Computed values

* Hf0.5Zr0.5O2 in the tetragonal P42/nmc phase with 6.25% yttrium and 6.25% phosphorus substitution on the cation sublattice, zero pressure, one Hf14Zr14Y2P2O64 SQS: r²SCAN+rVV10 (remark: the tetragonal cell is distorted, and is tetragonal only on average) ECN(Y) 7.3, mean Y bond length 2.304 angstrom, ECN(Hf) 6.3, mean Hf bond length 2.119 angstrom, ECN(Zr) 6.4, mean Zr bond length 2.137 angstrom